clean W(110), SiH2I2 adsorbed on a full inhibitor layer of aniline (bound by aniline → C6H6N* + ½ H2; 2.7 per nm²), less one molecule per cell,, cell footprint 1.48 nm², gas pressure set to 10 Pa by transition-state theory on rev-vdW-DF2//r²SCAN+rVV10 (remark: not checked against measurements; with estimated vibrations) → log10 of the equilibrium fractional coverage by the intact molecule, ignoring reactions (400 °C) 0.0
a-HfO$_{2}$ with a surface OH coverage of 6.7 per nm², Hf(NO3)4 adsorbed on a full inhibitor layer of butanethiol (bound by BuSH + OH* → C4H9S* + H2O; 3.3 per nm²), less one molecule per cell,, cell footprint 1.19 nm², gas pressure set to 10 Pa by transition-state theory on optB88-vdW//r²SCAN+rVV10 (remark: not checked against measurements; one patch of a glass that a learned potential made; with estimated vibrations) → log10 of the equilibrium fractional coverage by the intact molecule, ignoring reactions (250 °C) 0.0